Computed values

DFT-PBEsol predicts that Cl interstitial at the 1/2⟨111⟩ edge dislocation in Ta (Im-3m) (b = 1/2⟨111⟩, line direction ⟨112⟩, slip plane (110), defect spacing of 8.0 Å along the line) has a nearest-neighbor distance of Cl in the bulk of 2.21 Å and a q_Löwdin(Cl), bulk of 0.55 e.